Simulation summary

- thallium vanadium sulfide (Tl3VS4) (#215), spin-restricted: r2SCAN computed bandgap energy 2.63 eV [experiment: Tl3VS4 (cubic, I-43m): band gap 1.76 eV (photoconductivity)]
- intermetallic La3Al4 (#71): r2SCAN volume per atom 28.2 A^3/atom